Computed values

Q: What does DFT-r2SCAN give for the Cu impurity at a coherent Ir(111)–Ru(0001) interface (energetically most stable site, one solute per 0.77 nm², matched 1:1 in surface cells, 0° rotated, Ru at 0.5% and 0.5% strain) (remark: an idealized interface, with no sites tried inside the Ru)?
A: The smallest Cu-Ir spacing around the Cu solute is 2.71 angstrom, the q_Bader of the Cu solute is 0.39 e and the Voronoi volume of the Cu solute is 14.2 Å3.